DFT results

1. rhombohedral BaO2Zn (R-3m, #166), pressurized to 3 GPa: revPBE0 calculated smallest valence-to-conduction band gap at the same k-point 5.557 eV
2. Heusler Co2GaTa, -3.6% (001) biaxial strain: DFT-HSE06 (remark: without LO-TO splitting) highest-frequency Γ mode without LO–TO splitting 264 cm⁻¹
3. cubic AgCuMgY (F-43m, #216): DFT-PBEsol elastic Debye temperature θD 229.0 K
4. rhombohedral BaHgInPd (R3m, #160): DFT-HSE06 heat of formation -0.56 eV/atom
5. orthorhombic Cl7RbSc2 (Cmmm, #65), +3% (001) biaxial strain, out-of-plane dimension fixed: evGW@r²SCAN calculated energy gap 6.67 eV
6. tetragonal AuLa2LiO2Te2 (P-4m2, #115), -0.75% (001) biaxial strain: MS-B86bl calculated energy gap 1.28 eV
7. SnSi2 (I-4m2), at 6 GPa: DFT-HSE06 calculated energy gap 0.69 eV
8. rhombohedral Mo3Si2V3 (R32, #155): DFT-r2SCAN volume per atom 13.6 Å³ per atom
9. monoclinic F8HgSb2 (C2/m, #12): DFT-r2SCAN direction-averaged optical dielectric constant 2.918, n∞ (orientational average) 1.708
10. orthorhombic Au2S4SiZn (Pmn2_1, #31), -1.2% (001) biaxial strain: PET-OMAD-S+D3(BJ) (machine-learned potential) volume per atom 18.8 Å³ per atom
11. orthorhombic BiCa2Sb2 (Immm, #71): optB88-vdW elastic Debye temperature θD 180.7 K
12. tetragonal CuDyP2 (I-4m2, #119): DFT-r2SCAN density of electronic states g(E) within roughly 0.2 eV on either side of the Fermi level 0.536 states/eV per atom, mean carrier speed at the Fermi energy 2.193 10⁵ m/s, spin polarization near the Fermi level -62.22 %, maximum local spin moment 4.609 μ_B
13. tetragonal InSc2Zr (P4/mmm, #123), -2% (001) biaxial strain: DFT (LDA) volume per atom 21.2 Å³ per atom
14. trigonal BiCoIn2Sn (P3m1, #156): DFT-HSE06 calculated energy gap 0.00 eV
15. tetragonal Al4BaZn3 (P4/mmm, #123): DFT (LDA) volume per atom 19.2 Å³ per atom
16. orthorhombic Ca2GeMg2Si (Pmc2_1, #26): TASK calculated energy gap 0.58 eV